Simulation summary

1. GaAlF6 (P312): RPA on RPBE's orbitals, for r²SCAN's lowest face surface energy by the RPA 0.77 J/m²
2. AlN (F-43m): RPA on RPBE's orbitals, for r²SCAN's lowest face surface energy by the RPA 2.52 J/m²